Calculated properties

formula  space group  system  experiment  functional  remark  result
Ba2Sr2AsPH2  No. 4  wavelength: 1550  -  HSE06 with independent particles, at 1550 nm  -  HSE06 refractive index at 1550 nm (for photon energies below the direct gap) 2.51; 1550 nm birefringence with the HSE06 hybrid functional (if the photon energy is less than the direct gap) 0.073
Ga2PTe  P-3m1  -  -  r2SCAN  -  theoretical density 4.78 g/cm^3; signed distance to the hull of all other phases (positive above) 57 meV atom⁻¹; cohesive energy Ec 3.26 eV atom⁻¹
LaBiTe3  R3m  -  -  optB86b-vdW  with spin-orbit coupling  signed distance to the hull of all other phases (positive above) 122 meV atom⁻¹
MgNi2Pb  No. 225  -  -  r2SCAN  -  incompressibility 113 GPa
9R-BaMnO3  No. 166  -  BaMnO3 (hexagonal, P63/mmc): ordered moment 3 μB (for Mn, 1.8 K)  r²SCAN+U  -  highest magnetic moment on any atom 2.57 Bohr magnetons; μ_0M_s 0.00 T; energy of the lowest non-ferromagnetic order relative to the ferromagnetic state -64 meV per magnetic atom
Ni6CrO8  No. 225  -  -  r²SCAN+U  -  calculated smallest direct band-gap energy Eg,dir 0.72 eV
TiRe2Al  Fm-3m  -  -  r2SCAN  -  formation enthalpy -0.21 eV atom⁻¹
GeSi2O6  No. 145  -  -  r2SCAN  -  total magnetic moment per atom 0.00 μB/atom
K2NaAl3Sn15  No. 1  temperature: 300  -  r²SCAN+rVV10  -  lattice thermal conductivity κL in the c direction at 300 K from the phonon BTE with the r2SCAN functional 0.60 W m⁻¹ K⁻¹
NaScTi2O6  No. 146  -  -  r2SCAN  -  calculated smallest direct band-gap energy Eg,dir 3.97 eV
AgGe2SbTe4  No. 160  -  -  r²SCAN+rVV10  -  total magnetic moment per atom 0.00 μB/atom
TiPt6Sn  No. 123  NSP calculation  -  r2SCAN  -  V/N 15.7 Å3/atom